First-principles data

* La-Cu compound LaCu₃ (space group Pnma): r2SCAN ΔH_f -0.14 eV atom⁻¹
* HfZrCoAs (space group P21/m), (20-1) surface: r2SCAN work function Φ 3.74 eV
* AgAlSiSe₄ (space group I-4): r2SCAN+rVV10 mass per unit volume 4.67 g/cm³, decomposition energy (negative if stable) 43 meV/atom, cohesive energy 3.80 eV atom⁻¹
* Y5Ge2Sb2 (space group Cmce), (100) surface: r2SCAN work function Φ 4.11 eV
* IrAs3 (space group Im-3), (100) surface: r2SCAN (remark: may be polar) surface energy per unit area 1.29 J m-2
* La₄P₂I₃ (space group P-3m1): r2SCAN+D4 mass per unit volume 5.47 g/cm³, decomposition energy (negative if stable) 8 meV/atom, density of states at the Fermi level 0.38 per eV per atom
* CdAl₄Sb₄Te (space group Cm), without spin polarization: r2SCAN cell volume per atom 30.5 Å³/atom
* titanium niobium carbide (TiNb₄C₄) (space group I4/m), (310) surface: r2SCAN surface energy per unit area 2.05 J m-2
* NaGeSbTe₃ (space group P3m1), V(Te)⁰ defect: r2SCAN+rVV10 net moment change per monovacancy (ΔM_vac) 0.00 μ_B
* Ti4CuN2 (space group Cmcm), (001) surface: r2SCAN surface energy per unit area 2.44 J m-2
* scandium lead oxide (Sc₃PbO) (space group Pm-3m): r2SCAN+rVV10 ΔH_f -1.54 eV atom⁻¹
* potassium neodymium double tungstate (space group C2/m), V(W)⁰ defect, W-rich: r2SCAN formation energy 13.28 eV
* cesium aluminum telluride (Cs₃AlTe₃) (space group P2₁/c): HSE06 calculated min. direct gap 3.15 eV, calculated band gap with SOC 2.94 eV
* zirconium niobium carbide (Zr₂NbC₂) (space group C2/m): r2SCAN calculated band gap 0.00 eV
* triiron aluminide (space group Fm-3m): r2SCAN cell volume per atom 12.1 Å³/atom
* Ce-Y-Au-In compound Ce₃YAu₈In₄ (space group R-3m), V(Au)⁰ defect, Au-rich: r2SCAN formation energy 0.86 eV
* HgBeS2 (space group I-42d), (110) surface: RPBE hydrogen adsorption energy calculated with the RPBE functional 0.80 eV
* La-Cu-Al compound LaCuAl₃ (space group I4mm): r2SCAN magnetic moment 0.00 μ_B/atom
* ordered In₀.₇₅Al₀.₂₅P (space group I-42m), (110) surface: HSE06, as a correction to r2SCAN+rVV10 IP (HSE06) 5.77 eV, HSE06 electron affinity of the most stable surface 3.72 eV
* Mg3HfRh4 (space group P4/mmm): r2SCAN cell volume per atom 15.3 Å³/atom
* Li-Th-Cu compound LiThCu₄ (space group F-43m), (211) surface: r2SCAN surface energy per unit area 1.44 J m-2
* Ti-Ta-Re compound Ti₆TaRe₂ (space group C2/m), (310) surface: r2SCAN surface energy per unit area 2.39 J m-2
* InAlN2 (space group Pna21): HSE06 calculated min. direct gap 2.78 eV, calculated band gap with SOC 2.77 eV [experiment: Al0.5In0.5N (alloy, wurtzite, P63mc): optical gap 2.56 eV (film, sputtered on sapphire, degenerate n-type 10^20-10^21 cm-3, Burstein-Moss shifted)]
* hafnium tantalum germanide (Hf₂TaGe₂) (space group P4/mbm): r2SCAN mass per unit volume 12.70 g/cm³, cohesive energy 6.39 eV atom⁻¹, density of states at the Fermi level 0.333 per eV per atom
* MgSn(BO3)2 (space group R-3): r2SCAN+U ΔH_f -2.60 eV atom⁻¹
* lutetium zirconium oxide (Lu₂ZrO₅) (space group Cmcm): r2SCAN mass per unit volume 7.19 g/cm³, decomposition energy (negative if stable) 40 meV/atom, cohesive energy 7.32 eV atom⁻¹
* vanadium manganese iron silicide (VMnFe₄Si₂) (space group P4/mmm): r2SCAN shear modulus μ 120 GPa, Young's modulus (Y) 293 GPa
* Eu-Cu-Al compound EuCu₂Al₃ (space group P6/mmm): r2SCAN magnetic moment 0.00 μ_B/atom
* tin molybdenum selenide (Sn₃Mo₁₅Se₁₉) (space group P2₁/m): r2SCAN mass per unit volume 6.52 g/cm³, decomposition energy (negative if stable) 13 meV/atom, cohesive energy 4.41 eV atom⁻¹, density of states at the Fermi level 0.09 per eV per atom
* Er-Ag-Pb compound ErAgPb (space group P-62m): r2SCAN ΔH_f -0.46 eV atom⁻¹
* olivine-type LiMgAsO₄: r2SCAN+rVV10 magnetic moment 0.00 μ_B/atom
* Ca-Fe-Al compound CaFe₄Al₈ (space group I4/mmm), (110) surface: r2SCAN surface energy per unit area 1.74 J m-2